Computed values

* InTe (indium(II) telluride) in No. 166, sheet, 2-layer slab: rVV10 ionization energy 5.17 eV
* Ta8Nb3 in C2/m, (110) surface, 4.4 Å film: DFT-r2SCAN density of states within about 0.2 eV of the Fermi level 1.148 states/eV per atom
* Hf2ZrPdNiCuAl3 in No. 6: DFT-HSE06 calculated band gap 0.00 eV
* Ti12RuSi23 in No. 3: MS-PBEl density of states within about 0.4 eV of the Fermi level 0.403 states/eV per atom